DFT results

r²SCAN+rVV10 predicts that the band of the Si-O stretch of OH bonded to Si (the lower in wavenumber of 2 such; one mode per cell) at the reacting site before the step O-SiHCl2* + H2O → O-SiHCl(OH)* + HCl (earlier: SiHCl3 binds at O-H and loses Cl as HCl) on amorphous SiO$_2$ slab bearing 4.1 OH per square nanometer of surface (1.5 nm² cell) (remark: not checked against measurements; one small patch, and a learned potential made the glass) has an IR band intensity per simulation cell (electric field along the surface normal) of 20 km/mol.